Calculated properties

Within transition-state theory on optB88-vdW//r2SCAN+rVV10, the reaction O-H* + MoOCl4 → O-MoOCl3* + HCl at a full inhibitor layer of ethanol (bound by EtOH + OH* → C2H5O* + H2O; 3.4 per nm²), less one molecule per cell, on a-SiO2 (4.1 OH/nm²) (cell footprint 1.45 nm², gas pressure set to 10 Pa) (remark: not checked against measurements; an unconfirmed saddle; one patch of a glass that a learned potential made; the slab has a lower form; with estimated vibrations) is found to have a Arrhenius activation energy of the reaction from the adsorbed state (400 °C) of 0.86 eV, a log10 of the rate constant of the reaction from the adsorbed state in s⁻¹ (400 °C) of 6.8, a log10 of the reverse rate constant in s⁻¹ (400 °C) of 10.2 and a log10 of the reaction probability per collision (400 °C) of -3.2.